First-principles data

Rb4Fe2O5 (space group C2/c) by r²SCAN+U (remark: without LO-TO splitting) => highest zone-center phonon frequency 752 cm⁻¹